Computed values

Q: What does rev-vdW-DF2 give for MoH2(EtCp)2 adsorbed on Mo(110) precovered with 9.1 H per nm² (cell cross-section 1.75 nm^2) (remark: an adsorbate's ring lies on the surface, and has nearly left its metal)?
A: The shortest adsorbate-surface Mo-Mo bond length is 2.71 Å, the d_min(C–Mo), adsorbate C to surface Mo is 2.16 Å, the d_min(H–Mo), adsorbate H to surface Mo is 1.91 Å, the maximum C-C bond length within the adsorbate is 1.54 Å, the longest Mo–C bond in the adsorbed species is 2.39 Å and the longest Mo–H bond in the adsorbed species is 2.06 Å.